Computed values

## TiN(100) + 1.4 Br/nm² (adsorbed on the bare surface), reaction Br(g) → Br(surface), in-plane supercell area: 0.71 nm2
RPBE//r2SCAN+rVV10 results
remark: not checked against measurements
average reaction energy from zero to this coverage: -3.04 eV